Simulation summary

When hydrogen interstitial close to the amorphous La₂O₃/amorphous HfO₂ interface (on the a-La₂O₃ side, 0.7 Å from interface 1, bonds: 1 O at charge +1, 1 Hf and 2 La at charge -1) is calculated with HISS (remark: one site in one model; shallow levels aren't counted; its depth differs with its charge), the equilibrium charge state for E_F = E_VBM of a-La₂O₃ is 1 e and the thermodynamically stable charge state for E_F at the a-La₂O₃ CBM is -1 e.